Simulation summary

crystal  case  theory  remark  result
RuCp2 adsorbed on Ru(10-15) precovered with 8.9 O per nm²  1.69 nm² cell  rev-vdW-DF2  this method missed its lab check on clean surfaces; the layer rearranges into a higher form than its reference, and a lower one may exist; an adsorbate's ring lies on the surface, and has nearly left its metal; the layer has a lower arrangement that the search missed; the search may have missed a lower arrangement of the layer  energy of adsorption (negative = exothermic) -2.26 eV
Mo((CH3)3CN)2Cl2 adsorbed on Mo(110) precovered with 11.4 H per nm²  lateral cell area: 1.75 nm²  RPBE//rev-vdW-DF2  the same calculation in rev-vdW-DF2 missed its lab check on clean surfaces  energy of adsorption (negative = exothermic) -0.88 eV
Ru(chd)(CO)3 adsorbed on Al-terminated RuAl(100) precovered with 1.9 CH3CH(CH2)CH3 per nm²  1.61 nm² cell, chd: 1,3-cyclohexadiene  rev-vdW-DF2  this method missed its lab check on clean surfaces  energy of adsorption (negative = exothermic) -1.48 eV; ΔE_ads relative to the clean surface (positive = weaker adsorption) -0.24 eV
CH3CH2OH on (111)-oriented iridium with a preadsorbed MeCp density of 1.9 × 10¹⁴ cm⁻²  lateral cell area: 1.61 nm²  rev-vdW-DF2  this method missed its lab check on clean surfaces  energy of adsorption (negative = exothermic) -0.62 eV